Calculations on Sn2SrSb2As4 [P-3m1, trigonal] with DFT (r2SCAN) yield an elastic shear modulus of 32 GPa and an E of 75 GPa. With DFT (r2SCAN), we obtain for Ta3Te [C2/m, monoclinic] a bulk modulus K of 41 GPa. With the RPA on a reaction (on r²SCAN's orbitals), we obtain for Cd4TeSe3 [Cm] (reaction: release_Se) a RPA energy of the decomposition reaction yielding solid selenium of 1.42 eV per Se atom. With r²SCAN+DMFT at 600 K with a fixed double counting, paramagnetic, we obtain for Pd3Ge2 [Cmcm, orthorhombic] a PM-state E_gap (DMFT) of 0.0 eV, a mass enhancement m*/m from DFT+DMFT of 1.02, a Sommerfeld coefficient γ per formula unit from DMFT of 3.1 mJ/(mol K²), a largest DMFT instantaneous on-site magnetic moment (z component) of 0.75 μB and a maximum single-axis long-lived local moment of the paramagnetic phase from DMFT of 0.02 μB. Calculations on WIn4O5 [P2/c, monoclinic] with DFT (r2SCAN) yield a volume of 16.1 Å³ per atom. With DFT (r2SCAN), we obtain for TcSi3 [Cmce, orthorhombic] a volume of 15.5 Å³ per atom. Calculations on elemental chromium [Pm-3n, cubic] with DFT (r2SCAN) yield a net magnetic moment μ of 0.00 μB/atom. Calculations on Zn3Mo2N4 [P3m1] with DFT (r2SCAN) yield a mass per unit volume of 7.44 g/cm^3, an energy relative to competing phases of 19 meV per atom, a cohesive energy (E_coh) of 4.24 eV per atom and a DOS at the Fermi level of 0.10 per eV per atom. With DFT (r2SCAN), we obtain for TiVFe2Ru4 [P4/mmm] an elastic shear modulus of 114 GPa and an E of 296 GPa. Calculations on Ba3RhAs3 [P63/mmc] with DFT (r2SCAN) yield a volume of 35.4 Å³ per atom. With PBEsol+DMFT at 600 K with a fixed double counting, paramagnetic, we obtain for K2VMnH6 [Fm-3m] (double counting: fixed, kelvin: 600) a PM-state E_gap (DMFT) of 0.9 eV, a maximum single-axis long-lived local moment of the paramagnetic phase from DMFT of 4.30 μB and a largest DMFT instantaneous on-site magnetic moment (z component) of 4.36 μB. With DFT (r2SCAN), we obtain for Be3SiS5 [P63mc, hexagonal] a net magnetic moment μ of 0.00 μB/atom. Calculations on Hf2SnO5 [Pca21] with r²SCAN+rVV10 yield a net magnetic moment μ of 0.00 μB/atom. With derived from diffusion Monte Carlo on cohesion (with LDA's fixed nodes) and from the RPA on formation and cohesion (on r²SCAN's orbitals), we obtain for carbon dioxide [Pa-3, cubic] a RPA underestimate of E_coh of 0.32 eV per atom. With DFT (r2SCAN), we obtain for YMnC [P42/nnm] an elastic shear modulus of 64 GPa and an E of 160 GPa. Calculations on a (010)-oriented KSiC11NF6 surface [Pm, monoclinic] with r²SCAN+rVV10 yield a surface energy of 0.53 J m-2.